Calculated properties

Task: estimate the DFT (r2SCAN) result for Pb3SnSSe3 (space group Cm).
Answer: electron effective mass 0.20 m_0

Q: What does DFT (r2SCAN) give for sodium aluminum tetrafluoride(110) surface (space group Cmcm) (film thickness 3.5 Å)?
A: The electron affinity is 1.61 eV.